crystal  system  method  remark  log10 of the per-bond transition state theory rate in s⁻¹ at 80 °C in 1 M etchant
BF₂-OSi(OH)₃ + H₂F₃⁻ reaction in water (B–O cleavage, borosilicate glass cluster model)  3 further explicit waters, etchant at 1 mol/L, associative path  LC-ωPBE-D3(BJ)/SMD//B3LYP-D4  this method missed its lab check; the change with temperature is unreliable  -0.8